Calculated properties

Cs2In2Sb2As in P21/c | PBEsol | K$_0$ 18 GPa